double perovskite Ba2NiMoO6, (111)-oriented surface by r2SCAN+U -> γ_surf 1.04 J m-2
Al2C [P6_3/mmc] by Boltzmann equation in r2SCAN (remark: without scattering by electrons) -> highest-to-lowest directional ratio of lattice thermal conductivity κl at 300 K obtained by solving the BTE with r2SCAN force constants 1.20, κ_lat along the lowest-conductivity axis (T = 300 K, BTE, r²SCAN) 37.02 W/(m K), directionally averaged lattice thermal conductivity κL at 300 K from the r2SCAN phonon BTE 39.45 W/(m K)